Simulation summary

With HSE06, we obtain for Ba2Ru4Ge2AsP [Amm2, No. 38] a transverse elastic wave velocity in the polycrystal of 2.746 km/s and a Debye temperature from elastic constants of 329.1 K. Calculations on V5Ga [Cmmm, No. 65] with PBEsol yield a frequency of the lowest Γ-point optical mode (negative values denote imaginary frequencies) of 132.6 1/cm. Calculations on ScMnAsO [P4/nmm] (+0.5% biaxial strain in the (001) plane) with PBEsol+SOC yield a magnetic moment of 0.44 μ_B/atom. Calculations on BaLaAg2Zn2 [P-3m1, No. 164] with PET-OMAD-S (machine-learned potential) yield a VRH shear modulus G of 14.05 GPa, an E_VRH of 38.06 GPa, an elastic modulus C11 of 74.38 GPa, an elastic modulus C12 of 39.73 GPa, an elastic modulus C13 of 30.05 GPa and an elastic modulus C33 of 53.16 GPa.